DFT results

compound & system & theory & remark & result \\
\hline
SiHBr$_{2}$_ads → SiHBr_ads + Br_ads on silicon-terminated Mo$_{5}$Si$_{3}$(110) & - & harmonic transition-state theory on r2SCAN+rVV10//rev-vdW-DF2 & the same calculation in rev-vdW-DF2 missed its lab check on barriers & log10 of the forward rate coefficient in s⁻¹ at 200 °C 3.7; log10 of the forward rate coefficient in s⁻¹ at 300 °C 5.3; log10 of the forward rate coefficient in s⁻¹ at 400 °C 6.4; log10 of the reverse rate constant in s⁻¹ at 300 °C, per site at unit coverages 1.9 \\
scission of surface-bound CNH$_{2}$ into surface-bound NH$_{2}$ and a carbon adatom on the Al termination of Ni$_{2}$Al$_{3}$(10$\bar{1}$1) & - & harmonic transition-state theory on r2SCAN+rVV10//rev-vdW-DF2 & the same calculation in rev-vdW-DF2 missed its lab check on barriers & log10 of the forward rate coefficient in s⁻¹ at 200 °C 6.8; log10 of the forward rate coefficient in s⁻¹ at 300 °C 8.0; log10 of the forward rate coefficient in s⁻¹ at 400 °C 8.8; log10 of the reverse rate constant in s⁻¹ at 300 °C, per site at unit coverages -7.3 \\
reaction CO* → C* + O* on Al-terminated γ-TiAl(110) precovered with 17.5 Al per nm² & 1.37 nm² surface supercell & harmonic transition-state theory on RPBE//rev-vdW-DF2 & - & log10 of the forward rate coefficient in s⁻¹ at 200 °C 11.8; log10 of the forward rate coefficient in s⁻¹ at 300 °C 12.0; log10 of the forward rate coefficient in s⁻¹ at 400 °C 12.2; log10 of the reverse rate constant in s⁻¹ at 300 °C, per site at unit coverages -2.9; log₁₀ of the surface reaction probability per collision from the gas phase at 300 °C -5.8 \\
CH$_{3}$OH + Cl → CH$_{3}$O + HCl reaction with all species adsorbed on Rh(100) & - & harmonic transition-state theory on r2SCAN+rVV10//rev-vdW-DF2 & the same calculation in rev-vdW-DF2 missed its lab check on barriers; freeing the products takes more than this barrier; the path's real top is probably higher; only an estimate, as no saddle converged; a reactant or product has no intact minimum & log10 of the forward reaction rate per site in s⁻¹ at unit coverages and 200 °C -1.6; log10 of the forward reaction rate per site in s⁻¹ at unit coverages and 300 °C 1.1; log10 of the forward reaction rate per site in s⁻¹ at unit coverages and 400 °C 3.1 \\
CH$_{3}$C(CH)O* → CH$_{2}$C(CH)O* + H* on Al/Cu-terminated η2-CuAl(001) (axes b < c < a) & - & harmonic transition-state theory on r2SCAN+rVV10//rev-vdW-DF2 & the same calculation in rev-vdW-DF2 missed its lab check on barriers & log10 of the forward rate coefficient in s⁻¹ at 200 °C -1.9; log10 of the forward rate coefficient in s⁻¹ at 300 °C 0.5; log10 of the forward rate coefficient in s⁻¹ at 400 °C 2.2; log10 of the reverse rate constant in s⁻¹ at 300 °C, per site at unit coverages 3.0 \\
reaction HI* → H* + I* on Ir(111) precovered with 3.1 acac per nm² & 1.61 nm² cell, acac: acetylacetonate & harmonic transition-state theory on r2SCAN+rVV10//rev-vdW-DF2 & the same calculation in rev-vdW-DF2 missed its lab check on clean surfaces' barriers; the layer has a lower arrangement that the search missed; the barrier may be far too high, as the path may not begin at the reactant's lowest pose; the layer rearranges into a higher form than its reference, and a lower one may exist; the search may have missed a lower arrangement of the layer; the saddle is mainly another motion than the bond's breaking & log10 of the forward rate coefficient in s⁻¹ at 200 °C 7.2; log10 of the forward rate coefficient in s⁻¹ at 300 °C 8.0; log10 of the forward rate coefficient in s⁻¹ at 400 °C 8.6; log10 of the reactive sticking coefficient at 300 °C, neglecting site blocking by the layer -4.1 \\
the reaction HCl* → Cl* + H* on Al/Rh-terminated RhAl(110) precovered with 6.9 Cl per nm² & 1.01 nm² cell & harmonic transition-state theory on RPBE//rev-vdW-DF2 & an adsorbed state may be short-lived; the reactant is unbound in this method, so this means little & log10 of the forward rate coefficient in s⁻¹ at 200 °C 9.4; log10 of the forward rate coefficient in s⁻¹ at 300 °C 10.1; log10 of the forward rate coefficient in s⁻¹ at 400 °C 10.6 \\
the reaction NiCp(NO)* → Ni(NO)* + (Cp)* on Al/Ni-terminated NiAl(110) precovered with 22.4 Ni per nm² & 0.94 nm² cell & harmonic transition-state theory on optB88-vdW//rev-vdW-DF2 & the same calculation in rev-vdW-DF2 missed its lab check on clean surfaces' barriers; the surface itself rearranges; the layer rearranges into a higher form than its reference, and a lower one may exist; an adsorbed state may be short-lived; only an estimate, as no saddle converged; may be too fast, as any rise to the separated fragments isn't counted & log10 of the forward rate coefficient in s⁻¹ at 200 °C 7.9; log10 of the forward rate coefficient in s⁻¹ at 300 °C 8.7; log10 of the forward rate coefficient in s⁻¹ at 400 °C 9.3 \\
reaction cyclo[CH2CH2CHCHCH]* → CpH* + H* on Al-terminated D023-ZrAl3(110) & - & harmonic transition-state theory on optB88-vdW//rev-vdW-DF2 & the same calculation in rev-vdW-DF2 missed its lab check on barriers & log10 of the forward rate coefficient in s⁻¹ at 200 °C 1.7; log10 of the forward rate coefficient in s⁻¹ at 300 °C 3.7; log10 of the forward rate coefficient in s⁻¹ at 400 °C 5.1; log10 of the reverse rate constant in s⁻¹ at 300 °C, per site at unit coverages 5.1 \\
reaction Ti(CH3)(NH3)Cp2* → Ti(NH3)Cp2* + CH3* on N/Ti-terminated TiN(100) & - & harmonic transition-state theory on optB88-vdW//rev-vdW-DF2 & the same calculation in rev-vdW-DF2 missed its lab check on barriers; only an estimate, as no saddle converged & log10 of the forward rate coefficient in s⁻¹ at 200 °C 7.7; log10 of the forward rate coefficient in s⁻¹ at 300 °C 8.6; log10 of the forward rate coefficient in s⁻¹ at 400 °C 9.3; log10 of the reverse rate constant in s⁻¹ at 300 °C, per site at unit coverages 6.3 \\
reaction Ni(dmap)2* → Ni(dmap)* + dmap* on Ni/Si-terminated NiSi(111) precovered with 5.2 Cl per nm² & 1.54 nm² cell, dmap: 1-dimethylamino-2-propoxide & harmonic transition-state theory on r2SCAN+rVV10//rev-vdW-DF2 & the same calculation in rev-vdW-DF2 missed its lab check on clean surfaces' barriers; the layer rearranges into a higher form than its reference, and a lower one may exist; the search may have missed a lower arrangement of the layer; a lower path may have been missed; may be too fast, as any rise to the separated fragments isn't counted & log10 of the forward rate coefficient in s⁻¹ at 200 °C 8.0; log10 of the forward rate coefficient in s⁻¹ at 300 °C 8.9; log10 of the forward rate coefficient in s⁻¹ at 400 °C 9.5; log10 of the reactive sticking coefficient at 300 °C, neglecting site blocking by the layer 0.0 \\
chlorine transfer from adsorbed Al(N(CH$_{3}$)$_{2}$)Cl to the Al/Ru-terminated RuAl(110) surface leaving adsorbed Al(N(CH$_{3}$)$_{2}$) & - & harmonic transition-state theory on r2SCAN+rVV10//rev-vdW-DF2 & the same calculation in rev-vdW-DF2 missed its lab check on barriers; the slab's lower magnetic state isn't used & log10 of the forward rate coefficient in s⁻¹ at 200 °C 8.8; log10 of the forward rate coefficient in s⁻¹ at 300 °C 9.3; log10 of the forward rate coefficient in s⁻¹ at 400 °C 9.8; log10 of the reverse rate constant in s⁻¹ at 300 °C, per site at unit coverages 10.6 \\